Calculated properties

substitutional S replacing the dangling-bond N of the Ga3 back-bonded site near the Al2SiO5–GaN(0001) interface, Al2SiO5/GaN interface 2, nitrogen-polar (000-1) orientation of the GaN, 1.2 Å into the GaN by HISS (remark: one site in one model; not checked against measurements) -> passivation reaction energy (negative if exothermic) exchanging atoms with orthorhombic S8 and N2 molecules (Fermi level at mid-gap of GaN) -1.98 eV